When the (130) surface plane of yttrium magnesium indium telluride (YMgInTe3) (space group Cmcm) (Mg-terminated, with In beneath) is calculated with r2SCAN+rVV10, the outer atoms move out from slab middle (Mg) is -0.27 Å. We ran DFT (r2SCAN) on the (001) surface of YbFe2Ge2 (space group I4/mmm) (ending in half a plane of Yb over Ge) and found that its outer atoms move out from slab middle (Yb) is -0.27 Å.